Calculations on a neutral C-on-N antisite (site 1 of 2) in Zr8Ge2C3N3 in #164 (48-atom host supercell, chemical potentials taken from the elemental phases) with r2SCAN+SOC (remark: doubtful: it includes the strain energy of another functional's geometry) yield a formation energy of 1.4 eV. With PET-OMat-S (machine-learned potential), we obtain for a neutral Ta-on-Nb antisite (site 2 of 4) in Ta3Nb5P8 in Amm2 (32-atom cell, from the pure elements) a formation energy of 0.1 eV. With HSE06 hybrid DFT, we obtain for a neutral native Pb interstitial in PbPoMnO6 in #149 (27-atom host supercell, chemical potentials taken from the elemental phases) (remark: doubtful: it includes the strain energy of another functional's geometry) a formation energy of 0.2 eV. With DFT (PBEsol), we obtain for a neutral native Al interstitial in LaAg2Al3 in #191 (36-atom host supercell, chemical potentials taken from the elemental phases) a formation energy of 1.7 eV. Calculations on a neutral O vacancy (next to 6 Zn) in ordered Mg0.25Zn0.75O in #11 (32-atom host supercell, chemical potentials taken from the elemental phases) with r2SCAN+D4 yield a formation energy of 4.9 eV. With r2SCAN meta-GGA, we obtain for a neutral N vacancy in Sr3RhN3 in P63/m (28-atom cell, from the pure elements) a formation energy of 1.2 eV. Calculations on a neutral Al-on-V antisite in V2Al3 in C2/m (30-atom cell, V-rich) with HSE06 hybrid DFT (remark: doubtful: it includes the strain energy of another functional's geometry) yield a formation energy of 1.5 eV. Calculations on a neutral C vacancy in Sc4CNO2 in #139 (40-atom host supercell, chemical potentials taken from the elemental phases) with r2SCAN-L (remark: doubtful: it includes the strain energy of another functional's geometry) yield a formation energy of 2.0 eV.